DFT results

L12 Mn₃Ge ((001)-plane biaxial strain: +1%) was studied in PET-OMat-S (machine-learned potential), where its minimum optical phonon frequency ω_min at the Γ point (imaginary modes negative) equals 194.5 cm^-1.
Within DFT-r2SCAN, AuInSe₄ [C2/m] is found to have a minimum optical phonon frequency ω_min at the Γ point (imaginary modes negative) of -85.21 cm^-1.
Within PET-MAD-S 1.6 (machine-learned potential), ZrNb2Si6 [C222] is found to have a minimum optical phonon frequency ω_min at the Γ point (imaginary modes negative) of 158.7 cm^-1.
GeSSe [Pmn21] was studied in rev-vdW-DF2, where its minimum optical phonon frequency ω_min at the Γ point (imaginary modes negative) equals 27.84 cm^-1.